Simulation summary

| formula | symmetry | system | functional | remark | result |
|---|---|---|---|---|---|
| Fe2Al | P-3m1, No. 164 | - | DFT-HSE06 | - | total magnetic moment per atom 1.69 μB/atom |
| RhAg7 | Fm-3m, No. 225 | neutral Ag antisite on the Rh site (Ag_Rh), supercell size: 32 atoms, chemical potential limit: Ag-rich | DFT-HSE06 | doubtful: it includes the strain energy of another functional's geometry | energy of formation -0.01 eV |
| Ag4Cu | I4/mmm, No. 139 | neutral Cu antisite on the Ag site (Cu_Ag) (next to 8 Ag and 4 Cu), supercell size: 25 atoms, chemical potential limit: Cu-rich | DFT-r2SCAN | - | energy of formation 0.29 eV |
| Au3Sb2 | - | (0001)-oriented film, t ≈ 8 Å, outermost Au atoms replaced with Cu | HISS | doubtful | density of states within about 0.2 eV of the Fermi energy 0.375 states/eV per atom |
| MnFe2Pd4Ni5 | P4/mmm | Zn substituting for Mn, 1 in 4 | DFT-PBEsol | - | density of states within about 0.4 eV of the Fermi energy 0.897 states/eV per atom; degree of spin polarisation around EF -38.72 %; total spin magnetic moment of the cell 51.26 Bohr magnetons; largest on-site spin moment 3.233 Bohr magnetons |
| Hf2AlB6 | - | (10-10)-oriented film, ~9 Å thick ({11-20} of the parent hexagonal lattice), outermost Hf replaced by Nb | DFT-HSE06 | - | calculated bandgap 0.00 eV |
| CsKPdH6 | F-43m, No. 216 | - | DFT-PBEsol | - | me* 0.83 m_e |
| NpSeO5 | - | Sc atom occupying a Np lattice site (Sc_Np) in a sheet, substituted fraction x = 1/4 | DFT-PBEsol | - | total spin magnetic moment of the cell 0.000 Bohr magnetons |
| MoAl4 | Cm, No. 8 | Cu atom occupying a Mo lattice site (Cu_Mo) (10-fold site), substituted fraction x = 1/6 | PET-OMAD-S (machine-learned potential) | - | ΔE_sub 1.33 eV |
| In5GaAs3Sb3 | P3m1, No. 156 | neutral In self-interstitial (In_i), pure-element reservoirs, 36-atom supercell | SCAN | doubtful: it includes the strain energy of another functional's geometry | energy of formation 1.82 eV |
| HfZr2NbN4 | I-4m2 | - | rMS-RPBEl | - | density of states within about 0.4 eV of the Fermi energy 0.385 states/eV per atom |
| Sr2SnI6 | C2/m | - | HSE06+D3 | - | calculated bandgap 3.05 eV |